DFT results

| formula | case | functional | remark | result |
|---|---|---|---|---|
| In0.125Al0.5625Ga0.3125N/aluminum nitride on GaN(0001) | - | HSE06 + SOC | this method failed a lab check: barrier for holes | hole barrier from the first layer into the second 0.195 eV |
| thallium/6H-SiC (000-1) | - | DFT-r2SCAN | - | interface energy 2.27 J/m² |
| film of CdZnTe2 (001) [P-4m2] [zincblende (100)] on cadmium tin arsenide (100) [I-42d], lattice match 3 | - | r2SCAN+rVV10 | - | work of separation 1.79 J/m²; shortest distance across 2.37 Å; interface dipole 0.93 eV |
| PdGa/zinc oxide (10-10) | - | r2SCAN with HSE06 band edges | this method failed its lab check | electron barrier 0.19 eV; hole barrier 2.31 eV |
| lanthanum oxide (110) [Ia-3] deposited on indium(I) iodide (001) [Cmcm] | - | r2SCAN+rVV10 with HSE06 band edges | - | valence offset (film less substrate) -2.37 eV; conduction offset (film less substrate) 1.13 eV |
| interstitially incorporated Cu at the SiO2/Si(001) boundary, abrupt interface structure | sheet concentration of 0.84×10¹⁴ atoms/cm² | DFT-r2SCAN | a nearly equal site gives another shift; includes band bending; an idealized interface; this method failed its lab check | potential step from the dopant (rise of SiO2's bands against Si's) -0.21 eV |
| iridium (111)–β-gallia-type gallium oxide (100) interface | - | r2SCAN+rVV10 | - | spacing 2.33 Å |
| film of lead selenide (110) [Fm-3m] on niobium iron antimonide (110) [F-43m] | - | r2SCAN+rVV10 | - | work of separation 2.14 J/m²; shortest distance across 2.40 Å; interface dipole -0.12 eV |
| YPb3 on F-terminated diamond(111) | - | r2SCAN with HSE06 band edges | this method failed its lab check | electron barrier 0.30 eV; hole barrier 5.00 eV |
| aluminum nitride/In0.0625Al0.0625Ga0.875N on Al0.0625Ga0.9375N(0001) | - | HSE06 + SOC | - | electron barrier from the first layer into the second -1.482 eV; calculated first layer's gap 5.115 eV; calculated second layer's gap 3.055 eV |
| Pnma YAlO3(001) on C2/c Nb2O5(100) | - | r2SCAN+rVV10 | - | work of separation 1.46 J/m²; shortest distance across 1.88 Å; interface dipole -1.26 eV |
| tungsten (110)–C54-type titanium disilicide (010) interface | - | r2SCAN+rVV10 | this method failed its lab check | work of separation 4.24 J/m²; work of adhesion (at most twice the metal's surface energy) 4.24 J/m²; contact angle 85 degrees |
| tellurium dioxide/phosphorene vdW heterojunction | - | r2SCAN+rVV10 with HSE06 band edges | - | electron barrier from the lower sheet into the upper 0.873 eV |
| Cu(001) on AlN(10−10) (wurtzite structure) | - | r2SCAN+rVV10 | this method failed its lab check | work of separation 2.22 J/m²; work of adhesion (at most twice the metal's surface energy) 2.22 J/m²; contact angle 84 degrees |
| P212121 As2O5(100) on Fd-3m Si(100) | - | r2SCAN+rVV10 | - | work of separation 3.36 J/m²; shortest distance across 1.56 Å; interface dipole 1.31 eV |
| film of TiW (111) [Fd-3m] [bcc (111)] on magnesium silicon arsenide (100) [I-42d] | - | r2SCAN+rVV10 | this method failed a lab check: work of separation | work of separation 3.45 J/m² |